Computed values

## rutile phase of TiO₂, (100) film strained 50% of the way to the lattice of IrO2, space group Pnn2, the ideal rutile cell's axes, single domain at 0 K and fixed strain
r2SCAN+rVV10 with PBEsol's Born charges and ε∞ results
remark: this method missed its lab check; functionals give different space groups; the cell is polar, so this may be a frozen ferroelectric's response; undoped rutile TiO2 comes out much too soft
isotropic average of the static dielectric tensor: 172
static relative permittivity along the film normal: 181
static relative permittivity along the a axis: 181
static κ along the b axis: 175
ε_c(0): 161